cubic SnLa3 in Pm-3m by LDA (VWN) -> density of states within about 0.4 eV of the Fermi level 1.179 states/eV per atom
orthorhombic Sn2Zn4AuCuLa2 in Amm2 by DFT (r2SCAN) -> density of states within about 0.4 eV of the Fermi level 0.383 states/eV per atom, highest zone-centre vibration of the computed cell 226.4 cm⁻¹